First-principles data

## Cr12PdRh3 [Fm-3]
r2SCAN results
average DOS within approximately ±0.4 eV of the Fermi level: 1.323 states/eV per atom
alloy formation enthalpy from the Pm-3n parent compounds Cr3Rh and Cr3Pd: -1.853 meV atom⁻¹

## MgLaGa2Al [I-4m2], V_{Mg}[0], 25-atom cell
PBEsol results
average DOS within approximately ±0.4 eV of the Fermi level: 0.410 states/eV per atom

## Cs2Li2HfSe4 [C222], Ba_{Cs}, 1 in 8
N12 results
remark: doubtful: it includes the strain energy of another functional's geometry
energy of substitution: 0.73 eV

## Ti3NiS6 [R-3], (11-20) surface, 8.6 Å film
vdW-DF2 results
work function: 5.74 eV

## HfTiTaFe [Fmmm]
MS-PBEl results
magnetization M: 0.20 Bohr magnetons per atom

## Ti4CoCu3(100) surface [I4mm], 4.3 Å film
r2SCAN+rVV10 results
γ_surf: 2.07 J/m2

## GdMnSi [P4/nmm]
PBEsol+DMFT results
largest local d moment surviving at long times in the paramagnet: 1.923 Bohr magnetons
largest equal-time local magnetic moment of any d shell: 2.609 Bohr magnetons

## Mg3SeTe2 [Cc]
WC results
calculated min. direct gap: 2.319 eV

## Zr5P2S4 [R-3m], neutral Zr vacancy (site 3 of 3), 33-atom cell
r2SCAN+D3(BJ) results
mean radial shift ⟨Δr⟩ of the defect's first neighbours (negative if inward): -0.045 Å
largest host-atom relaxation distance: 0.220 Å

## Rb2HfCl6 (rubidium hexachlorohafnate), (10-11) thin film, about 12 Å thick ({111} on the underlying cubic axes), with Cs for the outermost Rb
PBEsol results
EA: 2.53 eV

## Sr4GeSeI2 [P2/m], neutral Ge vacancy, 32-atom cell
r2SCAN results
mean radial shift ⟨Δr⟩ of the defect's first neighbours (negative if inward): 0.086 Å
largest host-atom relaxation distance: 0.095 Å

## Si2GeSn [Fmm2], (100) surface, 12.1 Å film, hydrogen-capped
HISS results
valence band maximum below the vacuum level: 4.93 eV

## Mn3Rh, (111) thin film, about 8 Å thick, with Fe for the outermost Mn
optPBE-vdW results
remark: doubtful
average DOS within approximately ±0.2 eV of the Fermi level: 1.294 states/eV per atom
spin polarization near the Fermi level: -17.16 %
maximum spin magnetic moment on a single atom: 2.059 Bohr magnetons

## zeta-Ti4N3(11-20) surface, 7.4 Å film
r2SCAN results
average DOS within approximately ±0.2 eV of the Fermi level: 0.498 states/eV per atom

## Zr2Ni2Sb [P4/mbm]
AM05 results
average DOS within approximately ±0.2 eV of the Fermi level: 0.502 states/eV per atom

## Ti5CN4 [I4/mmm]
PET-OMAD-S (machine-learned potential) results
volume: 9.4 Å³/atom

## TiMoGe4 [C2/m]
LDA results
average DOS within approximately ±0.4 eV of the Fermi level: 0.395 states/eV per atom

## ordered Cd0.75Zn0.25Se0.5Te0.5 [Pm], V_{Te}[0] (next to 2 Cd and 2 Zn), 32-atom cell
r2SCAN results
mean radial shift ⟨Δr⟩ of the defect's first neighbours (negative if inward): -0.103 Å
largest host-atom relaxation distance: 1.008 Å

## YMn2B2 [I4/mmm]
rVV10 results
average DOS within approximately ±0.2 eV of the Fermi level: 0.627 states/eV per atom
spin polarization near the Fermi level: 33.88 %
maximum spin magnetic moment on a single atom: 0.831 Bohr magnetons

## Cu2CdSnSSe3 [Cm]
HSE06 results
calculated highest occupied to lowest unoccupied eigenvalue gap: 0.742 eV

## BaYCuS3 [Cmcm], Ag substituting for Cu, 1 in 6
HSE12s results
calculated largest gap near EF: 2.283 eV
calculated highest occupied to lowest unoccupied eigenvalue gap: 2.283 eV

## PdCo2Ge2(100) surface [P4/mbm], 6.8 Å film
PBEsol results
calculated Eg: 0.00 eV

## TiRuP [P-62m]
HSE06 results
calculated Eg: 0.00 eV
expt.: band gap = 0 eV (C22 (Fe2P type), a metal, no gap)

## TaNb5As2P4 [Cm]
r2SCAN results
a: 12.03 Å
b lattice parameter: 3.375 Å
lattice constant c: 10.14 Å

## Zr6FeAs2 [P31m], Ga substituting for As, 1 in 6
HSE06 results
remark: doubtful: the cells may differ in a second way, such as a distortion that only some of them made, so their differences needn't come from the stated change
energy of substitution: 1.68 eV

## Ti8In2C3N3 [P-3m1], W_{Ti} (next to 6 C), 12.5% W
r2SCAN results
a: 3.063 Å
lattice constant c: 23.96 Å
mean dopant-site bond length (CN = 6): 2.180 Å
change in average atomic volume: -0.256 %

## BaSrPtZn [R3m], Mg_{Sr}, 1 in 7
PET-OMAD-S (machine-learned potential) results
energy of substitution: 0.76 eV

## Fe2CoGe [F-43m]
r2SCAN results
average DOS within approximately ±0.4 eV of the Fermi level: 0.576 states/eV per atom
spin polarization near the Fermi level: -25.47 %
maximum spin magnetic moment on a single atom: 2.802 Bohr magnetons

## Pb3S2Se(010) surface [P2_1/m], 12.0 Å film
GAM results
valence band maximum below the vacuum level: 4.28 eV

## MgZn2Te3 [I-4m2]
HSE06 results
calculated min. direct gap: 2.383 eV

## ordered Hf0.25Zr0.5Ti0.25N(110) surface [P4mm], 11.2 Å film
MS-PBEl results
remark: doubtful: it includes the strain energy of another functional's geometry
γ_surf: 1.29 J/m2

## Mn2B (dimanganese boride) [I4/mcm], vanadium replacing manganese, 1 in 16
PBEsol results
a: 5.018 Å
lattice constant c: 4.098 Å
mean dopant-site bond length (CN = 15): 2.468 Å
change in average atomic volume: 1.187 %